Computed values

Within DFT-LDA, CdIn₂GeO₄ (#164) (remark: doubtful: it includes the strain energy of another functional's geometry) is found to have a formation energy of -1.10 eV/atom. Within DFT (PBE), SnGeSi2O8 (Pmmm) is found to have a calculated Eg of 1.90 eV. TiNbSi4 (F222) was studied in MACE-MPA-0 (machine-learned potential), where its formation energy equals -0.56 eV/atom. Within DFT (PBE), rock-salt lanthanum monoselenide (#225) is found to have a DOS near EF (about ±0.2 eV) of 0.634 states/eV per atom and an average electron speed at the Fermi level of 6.513 10⁵ m/s. Within PET-OMat-S (machine-learned potential), RuNiCu3 (I4mm) (-0.8% biaxial strain in the (110) plane) is found to have a strain energy Es of 0.872 meV per atom and a mean in-plane stress (negative in compression) of -1.478 GPa. Within DFT (PBE), Pr₂Cr₃Fe₁₂Sn₂ (#166) is found to have a formation energy of 0.15 eV/atom. Fe₆GaSn (#187) (AFM, alternating (0001) planes) was studied in DFT (PBE), where its DOS near EF (about ±0.2 eV) equals 1.075 states/eV per atom, its spin polarisation in the vicinity of the Fermi level equals 1.31 %, its maximum atom-resolved spin moment equals 2.065 μ_B and its E − EFM (reference started ferromagnetic) equals 172.7 meV per Fe atom. ordered Ba₀.₅Sr₀.₅CrO₃ (#225) ((001) biaxial strain, ε = +2%) was studied in vdW-DF2, where its net magnetization equals 0.00 μ_B/atom. Ru4GeSi3 (R3) was studied in DFT-LDA, where its formation energy equals -0.58 eV/atom. Within rev-vdW-DF2, Al₃As₂Sb (#44) is found to have a G_VRH of 36.08 GPa, an aggregate Young's modulus Y (VRH) of 90.21 GPa, a Hill-averaged Poisson ratio of 0.250, a calculated Vickers hardness (empirical relation) of 5.448 GPa and a vL (polycrystal) of 5.330 km/s. ordered In₀.₂₅Ga₀.₇₅Se₀.₇₅S₀.₂₅ (#156) was studied in r2SCAN+rVV10, where its formation energy equals -0.67 eV/atom. In₂GaAs₂Sb (#44) ((001) biaxial strain, ε = +1.5%) was studied in DFT (PBE), where its maximum first-shell bond length around arsenic equals 2.700 Å and its lattice strain Δd/d0 of the (001) planes equals -1.485 %. Al2GaPAs2 (Imm2) was studied in DFT (PBEsol), where its mass per unit volume equals 3.835 g/cc, its average nearest-neighbor distance equals 2.416 Å, its unit-cell parameter a equals 3.961 Å, its b-axis lattice constant equals 3.961 Å, its cell length c equals 16.81 Å and its mean Al-site bond distance (CN = 4) equals 2.431 Å. Within SCAN, AuCuSn8 (C222) (+4.5% shear strain between [100] and [001]) is found to have a DOS near EF (about ±0.2 eV) of 0.415 states/eV per atom. Ge₁₁C (#156) was studied in DFT (PBEsol), where its V/N equals 21.2 Å³/atom. ZnPb₄Se₄S₄ (#160) was studied in DFT (PBE), where its mass per unit volume equals 6.036 g/cc, its average nearest-neighbor distance equals 2.626 Å, its unit-cell parameter a equals 8.091 Å, its cell length c equals 19.48 Å and its mean Zn-site bond distance (CN = 4) equals 2.474 Å. Cd6Se3TeS2 (P2) was studied in DFT (PBEsol), where its formation energy equals -0.46 eV/atom. AgGaSeTe (#24) was studied in DFT (PBE) (remark: doubtful: it includes the strain energy of another functional's geometry), where its formation energy equals -0.36 eV/atom. GaBP₂ (#160) ((0001) biaxial strain, ε = +0.8%) was studied in HSE06@PBE, where its calculated direct gap Eg,dir equals 1.906 eV. TiNbAl₂ (#47) was studied in MACE-MPA-0 (machine-learned potential), where its V/N equals 16.4 Å³/atom. Within DFT (PBE), HfTaSi₂ (#71) (at the lattice parameters of TiTaSi₂) is found to have a calculated Eg of 0.00 eV. In₂NAs (#156) ((0001) biaxial strain, ε = +0.75%) was studied in PET-OMat-S (machine-learned potential), where its strain energy Es equals 0.770 meV per atom and its mean in-plane stress (negative in compression) equals 0.743 GPa. Hf₂NbCN₂ (#164) was studied in SevenNet-0 (machine-learned potential), where its B0 equals 304 GPa. CdZnO2 (P3m1) (+1.5% biaxial strain in the (0001) plane) was studied in PET-MAD-S 1.6 (machine-learned potential) (remark: without LO-TO splitting), where its highest-frequency Γ mode without LO–TO splitting equals 529 cm^-1.